- interstitial H in non-crystalline In-Mg oxide of metal ratio In:Mg = 5:1, 145-atom cell, configuration 2: r2SCAN + transition-state theory (remark: a learned potential made the glass; not checked against measurements) ratio of proton to deuteron diffusion coefficients at 100 °C 1.7, ratio of proton to deuteron diffusion coefficients at 200 °C 1.5, ratio of proton to deuteron diffusion coefficients at 300 °C 1.5, ratio of proton to deuteron diffusion coefficients at 400 °C 1.4
- H at an interstitial site in amorphous In-Ga-Zn oxide (In:Ga:Zn = 3:1:1 at. ratio), 168-atom cell, configuration 5: r2SCAN + transition-state theory (remark: a learned potential made the glass; not checked against measurements) ratio of proton to deuteron diffusion coefficients at 100 °C 2.3, ratio of proton to deuteron diffusion coefficients at 200 °C 1.9, ratio of proton to deuteron diffusion coefficients at 300 °C 1.7, ratio of proton to deuteron diffusion coefficients at 400 °C 1.6
- interstitial H in non-crystalline In-Sn oxide of metal ratio In:Sn = 9:1, 153-atom cell, configuration 1: r2SCAN + transition-state theory (remark: a learned potential made the glass; not checked against measurements) ratio of proton to deuteron diffusion coefficients at 100 °C 1.6, ratio of proton to deuteron diffusion coefficients at 200 °C 1.5, ratio of proton to deuteron diffusion coefficients at 300 °C 1.4, ratio of proton to deuteron diffusion coefficients at 400 °C 1.4